DFT results

## aqueous [V(H2O)6]²⁺, octahedral, quartet
B3LYP-D4/C-PCM with 12 explicit outer waters results
d_avg(V–OH₂): 2.176 Å
average number of H-bonds donated to outer-shell waters: 12
average hydrogen-bond number ⟨NHB⟩ (donor: outer waters, acceptor: solute): 5